Computed values

Task: estimate the DFT (r2SCAN) result for Al2SSe2 (I41md) (on the lattice of Ga2SSe2).
Answer: mean NN distance 2.292 Å and mean bond length between the Al site and its 4 nearest neighbours 2.382 Å

Q: What does DFT (r2SCAN) give for YScInN3 (P3m1, #156) (-2.25% biaxial strain in (10-10), no Poisson relaxation)?
A: The mean NN distance is 2.280 Å, the shortest In nearest-neighbour distance is 2.293 Å and the longest In–neighbour distance in the first coordination sphere is 2.353 Å.

Q: What does DFT (r2SCAN) give for Cu5Sn (C2/m) (on the lattice of Pt5Sn)?
A: The mean NN distance is 2.712 Å and the mean bond length between the Cu site and its 12 nearest neighbours is 2.825 Å.

Task: estimate the DFT (r2SCAN) result for TaCuGe (P63/mmc, #194) (in the ZrCuGe lattice).
Answer: mean NN distance 2.543 Å and mean bond length between the Ta site and its 12 nearest neighbours 2.904 Å

Task: estimate the HSE06+D3 result for RhAlBr6 (C2, #5) (in the RhAlCl6 lattice).
Answer: mean NN distance 2.434 Å and mean bond length between the Br site and its 2 nearest neighbours 2.435 Å

Q: What does DFT (r2SCAN) give for cubic NbC (applied [110]–[001] shear of +5.4%)?
A: The mean NN distance is 2.241 Å, the shortest C nearest-neighbour distance is 2.241 Å and the longest C–neighbour distance in the first coordination sphere is 2.242 Å.

Task: estimate the DFT (r2SCAN) result for Ag2TiCl6 (R-3, #148) (in the Ag2ZrCl6 lattice).
Answer: mean NN distance 2.422 Å and mean bond length between the Ti site and its 6 nearest neighbours 2.365 Å

Q: What does DFT (r2SCAN) give for KAuO2 (Cmcm) (+1.5% biaxial strain in the (001) plane, other dimensions held)?
A: The mean NN distance is 2.185 Å, the shortest O nearest-neighbour distance is 2.009 Å and the longest O–neighbour distance in the first coordination sphere is 2.013 Å.

Q: What does DFT (r2SCAN) give for ZrAu2Ga (Fm-3m) (on the lattice of ZrCu2Ga)?
A: The mean NN distance is 2.676 Å and the mean bond length between the Au site and its 8 nearest neighbours is 2.676 Å.

Task: estimate the DFT (r2SCAN) result for Hg2SeTe (Pmm2, #25) (in the Cd2SeTe lattice).
Answer: mean NN distance 2.728 Å and mean bond length between the Hg site and its 4 nearest neighbours 2.749 Å

Q: What does DFT (r2SCAN) give for In4Al2AsBi5 (P3m1, #156) (in the In4Al2AsSb5 lattice)?
A: The mean NN distance is 2.705 Å and the mean bond length between the Bi site and its 4 nearest neighbours is 2.773 Å.

Q: What does DFT (r2SCAN) give for AuAlSe2 (P42/m) (on the lattice of AgAlSe2)?
A: The mean NN distance is 2.425 Å.

Task: estimate the r2SCAN+D3(BJ) result for trigonal Se (P3121) (+3% uniaxial strain along [0001], other dimensions held).
Answer: mean NN distance 2.395 Å, shortest Se nearest-neighbour distance 2.395 Å and longest Se–neighbour distance in the first coordination sphere 2.395 Å

Task: estimate the DFT (r2SCAN) result for layered hexagonal MgMoN2 (applied [0001]–[11-20] shear of +6.75%).
Answer: mean NN distance 2.072 Å, shortest N nearest-neighbour distance 2.067 Å and longest N–neighbour distance in the first coordination sphere 2.247 Å

Q: What does DFT (r2SCAN) give for orthorhombic CrB (applied [001]–[010] shear of +1.5%)?
A: The mean NN distance is 1.952 Å, the shortest B nearest-neighbour distance is 1.762 Å and the longest B–neighbour distance in the first coordination sphere is 1.778 Å.

Task: estimate the DFT (r2SCAN) result for CaPd3B (P4mm) (+4.5% shear strain between [001] and [110]).
Answer: mean NN distance 2.260 Å, shortest Ca nearest-neighbour distance 2.864 Å and longest Ca–neighbour distance in the first coordination sphere 3.384 Å